Calculated properties

Calculations on a P atom (bonded to 3 H, and to Cu of the surface) of intact adsorbed PH3 on bare Cu(111) surface (coverage = 1.14/nm2) with RPBE ΔSCF on r2SCAN+rVV10 geometries (remark: not checked against measurements) yield a XPS chemical shift of P 2p3/2 vs. P bonded to 3 H in PH₃(g) (adsorbate-free surface work function added) of -1.45 eV.